Within ωB97M-V/SMD//B3LYP-D4 with no outer waters, [Mn(NH3)(OH)(H2O)4]²⁺ in aqueous solution (quintet complex with an octahedral structure) is found to have a Wiberg bond order of the Mn–NH3 bond of 0.39, a Wiberg bond order of the Mn–hydroxide bond of 0.76, a lowest Wiberg index between manganese and an aqua ligand of 0.16 and a largest Mn–water Wiberg bond order of 0.25.